Computed values

Ra2MgTeO6 in Fm-3m
functional: G0W0@r2SCAN (with r2SCAN's spin-orbit coupling added)
calculated least direct gap by G0W0 with spin-orbit coupling: 4.30 eV
calculated excess of the least direct gap over the band gap by G0W0 with spin-orbit coupling: 0.00 eV

LiTbO2 in P1
functional: r²SCAN
remark: 4f levels left out
calculated band gap: 4.6 eV